Calculated properties

Calculations on Fe2Ni6O9 (R-3) with HSE06 yield a maximum on-site magnetic moment of 4.02 μB, a saturation magnetization of 0.00 T and a min(E_non-FM) − EFM of -101 meV per magnetic atom.

With r2SCAN, we obtain for Pr7Ni29Ru6 (P-6) (remark: 4f moments left out) a maximum on-site magnetic moment of 0.90 μB, a saturation magnetization of 0.32 T, an absolute value of the spin polarization at EF of 29 % and a min(E_non-FM) − EFM of 9.3 meV per magnetic atom.

Calculations on Mn2CaO4 (Pnma) with r2SCAN+U yield a maximum on-site magnetic moment of 3.36 μB, a saturation magnetization of 0.00 T and a min(E_non-FM) − EFM of -37 meV per magnetic atom. Experiment gives Mn2CaO4 (orthorhombic, Pbcm) an ordered moment of 3.6 μB (for Mn, 4.2 K).

Calculations on full-Heusler VRu2Ge with r2SCAN+rVV10 yield a maximum on-site magnetic moment of 1.03 μB, a saturation magnetization of 0.22 T, an absolute value of the spin polarization at EF of 98 % and a min(E_non-FM) − EFM of 4 meV per magnetic atom.

With r2SCAN+rVV10, we obtain for GdSc22CrTe12Se24 (Pm) (remark: the magnetic order is undecided) a maximum on-site magnetic moment of 6.98 μB, a saturation magnetization of 0.03 T and a min(E_non-FM) − EFM of -3 meV per magnetic atom.

With r2SCAN, we obtain for Ti3Fe2O9 (C2/c) a maximum on-site magnetic moment of 3.73 μB, a saturation magnetization of 0.00 T and a min(E_non-FM) − EFM of -91 meV per magnetic atom.

Calculations on ZrCl3 (zirconium trichloride) (C2/m) with r2SCAN+rVV10 yield a maximum on-site magnetic moment of 0.25 μB and a saturation magnetization of 0.00 T.

Calculations on Fe3GaB (R-3m) with r2SCAN yield a maximum on-site magnetic moment of 2.42 μB, a saturation magnetization of 0.00 T, an absolute value of the spin polarization at EF of 0.00 % and a min(E_non-FM) − EFM of -101 meV per magnetic atom.

With r2SCAN, we obtain for MnLiSe2 (I-42d) a maximum on-site magnetic moment of 3.84 μB, a saturation magnetization of 0.49 T, an absolute value of the spin polarization at EF of 100 % and a min(E_non-FM) − EFM of 80 meV per magnetic atom.

With r2SCAN, we obtain for Fe2Mn8V9 (R-3m) a maximum on-site magnetic moment of 2.72 μB, a saturation magnetization of 0.23 T and an absolute value of the spin polarization at EF of 3 %.

With r2SCAN+U, we obtain for Mg3V5O8 (R-3m) a maximum on-site magnetic moment of 2.19 μB, a saturation magnetization of 0.00 T and a min(E_non-FM) − EFM of -263.9 meV per magnetic atom.

With HSE06, we obtain for Al7TiV7BO28 (P1) (remark: the magnetic order is undecided) a maximum on-site magnetic moment of 1.43 μB, a saturation magnetization of 0.17 T and a min(E_non-FM) − EFM of 0.0 meV per magnetic atom.